Computed values

1. atomic O adlayer on Si-terminated hexagonal MoSi2(10-11), simulation cell of 1.07 nm² in the surface plane: rev-vdW-DF2 (remark: not checked against measurements; the surface itself rearranges) integral formation energy per adsorbate at 11.2 nm⁻², referred to gaseous O2 -3.68 eV, integral formation energy per adsorbate at 13.1 nm⁻², referred to gaseous O2 -3.67 eV, integral formation energy per adsorbate at 15.0 nm⁻², referred to gaseous O2 -3.62 eV, integral formation energy per adsorbate at 21.6 nm⁻², referred to gaseous O2 -3.55 eV
2. hexagonal ZnO (P63mc) with Ge substituting for 2.78% of the Zn atoms (1.2×10²¹ cm⁻³), non-SOC calculation, ordered array of neutral impurities, host at its undoped r2SCAN lattice constants: TASK on r2SCAN geometries (remark: not checked against measurements) penetration of the Fermi level into the rigid conduction band of the undoped host filled with as many electrons 1.615 eV, D(EF) for rigid bands of the pure host at matched electron density 3e+21 per eV per cm³
3. Ir(111) with a top layer of composition Ir0.75Ta0.25: RPBE (remark: the added element's arrangement is assumed) E_vac − EF 5.11 eV
4. Sr2HfO4 (Ruddlesden-Popper), P42/ncm symmetry, relaxed to zero stress, a ≤ b along the ideal RP parent axes: PBEsol on r2SCAN+rVV10 geometries (remark: not checked against measurements) mean Z*aa(Sr) 2.36 e, mean Born effective charge Z*bb of Sr 2.36 e, mean strontium Born dynamical charge along c 2.63 e, mean Z*aa(Hf) 5.66 e, mean Born effective charge Z*bb of Hf 5.66 e, mean hafnium Born dynamical charge along c 4.93 e